DFT results

oxygen adatom on copper (100) | r²SCAN+rVV10 | shortest adatom–Cu bond length at the global-minimum site 1.96 Å | height above the topmost atom of the clean surface at the most stable adsorption site 0.84 Å | Bader partial charge at the energetically preferred site -1.08 e | Hirshfeld spin moment (absolute value) of the adsorbed atom at its global-minimum adsorption site 0.00 Bohr magnetons
single Ru adatom on 2 ML pseudomorphic Cu/Ru(0001) | r²SCAN+rVV10 (remark: the added element's arrangement is assumed) | nearest-neighbour distance to Cu at the saddle point for the most facile hop 2.40 Å | vertical distance above the clean surface's outermost atom at the saddle of the minimum-barrier hop 1.60 Å | Bader charge at the saddle point of the lowest-barrier hop 0.03 e | size of the adatom's Hirshfeld spin moment at the activated state of the easiest hop 2.47 Bohr magnetons